Computed values

oxygen interstitial (O_i) in the vicinity of the Si(001)–SiO2 interface (structural model 3), 6.7 Å into the Si from interface 2, bonded to 2 Si at charge 0 by TASK (remark: one site in one model; shallow levels aren't counted) => charge state stable for all Fermi levels in the Si band gap 0.00 e